Computed values

Mo(110) with 3.6 F/nm² on the terrace, etch step *MoOF + *F → MoOF2(g) (the Mo is an adatom, and takes F from the terrace), 1.12 nm² supercell
functional: r²SCAN+rVV10
remark: not checked against measurements; a higher saddle may lie on the way; a lower path may exist
activation barrier: 0.84 eV
reverse activation energy from the adsorbed products: 0.04 eV

bare NiSi(010), in the setting Pnma, whose b is the shortest axis, surface Ni atom (bonded to 4 Si, and to I of the adsorbate; 0.1 Å above the adsorbate-free surface's top heavy atom) beside reacted SiH2I2 (split into SiH2 (on Ni and Si), I (on Ni) and I (on Si)), coverage 0.89 per nm²
functional: PBEsol ΔSCF on r²SCAN+rVV10 geometries
remark: its lab check passed, but had no case like this; the thin slab distorts; the surface is metastable, as it has a lower form; its calibration, in a metal, may not carry over; other products may be lower
Ni 2p3/2 binding energy (referenced to the Fermi level, calibrated to one measured line): 852.86 eV

gas-phase formation of In(HCOO)Cl$_{2}$ and HCl from InCl$_{3}$ and HCOOH by protonolysis
functional: CCSD(T)//ωB97X-D3(BJ)
remark: the same calculation in ωB97M-V missed its lab check on activation energies; the saddle lies below the separated products; its basis overbinds saddles with such heavy atoms, so the barrier is probably too low
activation enthalpy ΔH‡ at 298 K for the singlet pathway from isolated reactants: -14.5 kJ/mol

the reaction RuCl4(g) + 2/3 B2H6(g) → Ru(s) + 4/3 BCl3(g) + 2 H2(g)
functional: rev-vdW-DF2
remark: this method missed its lab check, putting depositions too far uphill
electronic energy of reaction: -3.78 eV
Gibbs reaction energy at 200 °C, all gases at 1 bar each: -4.81 eV
Gibbs reaction energy at 300 °C, all gases at 1 bar each: -4.98 eV
Gibbs reaction energy at 400 °C, all gases at 1 bar each: -5.14 eV

aqueous equilibrium [NbO(OH)4(H2O)]⁻ + C6H8O7 ⇌ [Nb(C6H5O7)(OH)3]⁻ + 3 H2O, ligand, in any protonation state: citrate
functional: PBE0-D3(BJ)/SMD//B3LYP-D4 with no outer waters
remark: not checked against measurements, and ωB97M-V/SMD's mean absolute error on binding constants is 8.1 log units
logarithm of the equilibrium constant (log_10 K) at 25 °C: 19.3

Al3 Nb1 [I4/mmm, #139], bound O–vacancy pair, with the vacancy on the Nb site,, O coordinated by 4 Al
functional: RPBE on rescaled r²SCAN geometries
remark: not checked against measurements
E$_{b}$ of interstitial O to the vacancy (no ZPE, E$_{b}$ > 0 for attraction): 1.85 eV
O–vacancy binding energy (relative to interstitial O, positive for attraction, with r2SCAN ZPE correction): 1.85 eV

amorphous SiOCN with 11% H (modelled as Si40O40N18C10H14), one N2 molecule, at one cell's bottleneck, in a ring of 10 Si, 2 C, 2 N and 6 O atoms, centred 2.19 Å from the nearest atom of the undisturbed glass, closest contact N to H 2.31 Å
functional: PBE0-D3(BJ) on r²SCAN+rVV10 geometries
remark: not checked against measurements; the glass is a bond-switching model; for the intact gas, which may also react with the glass
permeation barrier (highest point on the lowest-barrier path through the glass, relative to the free gas): 0.83 eV
activation energy for diffusion, from the most stable site to the top of the easiest path through the glass: 1.15 eV

hydrogenated amorphous silicon carbonitride (SiCN:H) with 39% H (modelled as Si36N22C28H54), reaction Si-N + H2O → Si-OH + H-N of one molecule with one Si-N bond, at one 1.77 Å bond picked as typical, with the attacked Si bonded to 1 N and 3 C, and the leaving N to 3 Si at angles of 113° and 119° to the bond
functional: transition-state theory on r²SCAN+rVV10
remark: not checked against measurements; the glass is a bond-switching model; no tunnelling or back reaction
decadic logarithm of the kinetic prefactor in s⁻¹ with the zero-point vibrational term at 900 °C: 11.4